{"formula": "KLaZrTiO6", "sg": "#10", "case": "1.5 GPa", "xc": "GGA-PBE", "distance from zirconium to the furthest atom in its first coordination sphere [Å]": 2.115, "volume change [%]": -0.919}
{"formula": "Hf2Zr5CN6", "sg": "Cm", "case": "-2.4% biaxial strain in the (001) plane", "xc": "GGA-PBEsol", "distance from zirconium to the furthest atom in its first coordination sphere [Å]": 2.317, "out-of-plane strain ε⊥ for the (001) orientation [%]": 1.783}
{"formula": "Ba3ZrTi2O9", "sg": "#35", "case": "(100) in-plane biaxial strain of -0.8%", "xc": "r²SCAN", "distance from zirconium to the furthest atom in its first coordination sphere [Å]": 2.101, "out-of-plane strain ε⊥ for the (100) orientation [%]": 0.460}
{"formula": "MgHfZr2", "sg": "#25", "case": "6 GPa", "xc": "GGA-PBEsol", "distance from zirconium to the furthest atom in its first coordination sphere [Å]": 3.135, "volume change [%]": -6.231}
{"formula": "monoclinic zirconium dioxide", "case": "(010) in-plane biaxial strain of -0.75%", "xc": "LDA", "distance from zirconium to the furthest atom in its first coordination sphere [Å]": 2.212, "out-of-plane strain ε⊥ for the (010) orientation [%]": 0.565}
{"formula": "LiZr2NiIn", "sg": "#65", "case": "(001) in-plane biaxial strain of +0.5%", "xc": "GGA-PBE", "distance from zirconium to the furthest atom in its first coordination sphere [Å]": 3.521, "out-of-plane strain ε⊥ for the (001) orientation [%]": -0.523}
{"formula": "Pb2ZrHfO6", "sg": "#25", "case": "(001) in-plane biaxial strain of -2%", "xc": "r²SCAN", "distance from zirconium to the furthest atom in its first coordination sphere [Å]": 2.369, "out-of-plane strain ε⊥ for the (001) orientation [%]": 2.624}
{"formula": "Zr3GeO8", "sg": "#47", "case": "+2% [010] uniaxial strain", "xc": "r²SCAN", "distance from zirconium to the furthest atom in its first coordination sphere [Å]": 2.173, "mean lateral strain ε_lat [%]": -0.306}
{"formula": "ZrTa4C5", "sg": "#12", "case": "(001) in-plane biaxial strain of +1.6%", "xc": "r²SCAN", "distance from zirconium to the furthest atom in its first coordination sphere [Å]": 2.334, "out-of-plane strain ε⊥ for the (001) orientation [%]": -0.789}
{"formula": "CuZr", "sg": "Cm", "case": "-2% biaxial strain in the (100) plane", "xc": "GGA-PBE", "distance from zirconium to the furthest atom in its first coordination sphere [Å]": 3.404}